Simulation summary

1. monoclinic (P21/c) HfO2 with Gd on 3.12% of the cation sites, Sc on 3.12% of the cation sites and compensating vacancies on 1.56% of the O sites, stress-free, one quasi-random Hf30GdScO63 cell: HSE06 (remark: not checked against measurements) smallest pseudocubic lattice constant 5.144 angstrom, pseudocubic lattice parameter b$_{pc}$, with a$_{pc}$ ≤ b$_{pc}$ ≤ c$_{pc}$ 5.187 angstrom, longest pseudocubic lattice parameter 5.304 angstrom